Calculated properties

| crystal | symmetry | system | functional | result |
|---|---|---|---|---|
| SnGe2O6 | C222 | - | DFT (PBE) | longest distance from Sn to its first shell of neighbours 1.949 Å |
| orthorhombic Sn2Ag5Zr | Pmm2 | - | r2SCAN meta-GGA | longest distance from Sn to its first shell of neighbours 3.400 Å |
| orthorhombic Sn2Fe3Mo3 | Amm2 | -2.4% uniaxial strain along [001] | DFT (PBEsol) | longest distance from Sn to its first shell of neighbours 2.866 Å; mean transverse strain 0.787 % |
| orthorhombic SnNi | Pnma | -0.75% uniaxial strain along [001] | DFT (PBEsol) | longest distance from Sn to its first shell of neighbours 2.679 Å; mean transverse strain 0.247 % |
| orthorhombic SnWS4 | Imma | +0.5% uniaxial strain along [010] | r2SCAN meta-GGA | longest distance from Sn to its first shell of neighbours 2.642 Å; mean transverse strain -0.099 % |
| MoSn2S6 | C2/m | -2% uniaxial strain along [100] | rev-vdW-DF2 | longest distance from Sn to its first shell of neighbours 2.606 Å; mean transverse strain 0.694 % |
| monoclinic Sn2NiCuAg4 | Pm | -1.2% biaxial strain in the (010) plane | DFT (PBEsol) | longest distance from Sn to its first shell of neighbours 2.976 Å; strain normal to the (010) plane 1.308 % |
| orthorhombic SnAgCa2 | Amm2 | -2.4% uniaxial strain along [001] | DFT (PBEsol) | longest distance from Sn to its first shell of neighbours 3.209 Å; mean transverse strain 1.638 % |
| Au3CuSn4 | P2/m | -0.8% biaxial strain in the (010) plane | r2SCAN meta-GGA | longest distance from Sn to its first shell of neighbours 2.962 Å; strain normal to the (010) plane 0.956 % |
| Sn5Si6 | C2/c | at 6 GPa | DFT (PBEsol) | longest distance from Sn to its first shell of neighbours 3.231 Å; change in volume -7.544 % |
| orthorhombic SnGeO2 | Cmc21 | at 4 GPa | rev-vdW-DF2 | longest distance from Sn to its first shell of neighbours 2.415 Å; change in volume -9.768 % |
| Ag2InSn | Cmmm | +1% biaxial strain in the (010) plane | r2SCAN meta-GGA | longest distance from Sn to its first shell of neighbours 3.186 Å; strain normal to the (010) plane -0.949 % |